Cs2MnFeC6N6 (Fm-3m) by SevenNet-0 (machine-learned potential) → atomic volume 16 Å³/atom
Li2Na2O2S2Ti (C2/m), under 16 GPa pressure by DFT-HSE06 → computed minimum direct band gap 0.993 eV, median energy of optical excitations 6.003 eV
O4TiV (I4_1md), under uniaxial strain of -1% in the [100] direction by PBEsol+DMFT → largest long-lived d-shell local moment in the paramagnetic state 0.939 μB, maximum short-time (τ = 0) d-shell moment 1.548 μB
NaErO2 (I41/amd) by DFT-PBEsol → near-Fermi-level density of states (DOS, window half-width ≈ 0.2 eV) 1.649 states/eV per atom, spin polarisation of the electronic states near the Fermi level -100 %, largest single-site spin moment (m_max) 2.821 μB
Cu3Zr5 (P4/mmm) by DFT (LDA) → near-Fermi-level density of states (DOS, window half-width ≈ 0.2 eV) 0.811 states/eV per atom
GdOSn (P4/nmm) by MACE-MPA-0 (machine-learned potential) → atomic volume 21 Å³/atom
Au2BaO3SeSn (P1) by rMS-RPBEl (remark: doubtful: it includes the strain energy of another functional's geometry) → heat of formation -0.9 eV atom⁻¹
As2C3Ta5 (R-3m) by optB88-vdW (remark: doubtful: it includes the strain energy of another functional's geometry) → heat of formation -0.6 eV atom⁻¹